amorphous InGaZnO4 of low density (5.24 g/cm³), In atom (bonded to 5 O; 2.64 Å from the defect) at an O vacancy holding two H (charge +2; as one H on metal and a hydroxyl; the missing O was bonded to 2 In and 2 Zn; nearest metals In at 2.0 Å, In at 2.2 Å, Zn at 2.2 Å, Zn at 2.3 Å and Ga at 3.4 Å)
functional: LAK on r2SCAN geometries
remark: such values missed their lab check, which had only other elements; a learned potential made the glass
nuclear quadrupole interaction constant C_Q(¹¹⁵In): -219 MHz